Computed values

- Zr3TaSe8, P substituting for Se (site 4 of 4) in a sheet, 4.17% P: r²SCAN+SOC density of states within about 0.4 eV of the Fermi energy 0.298 states/eV per atom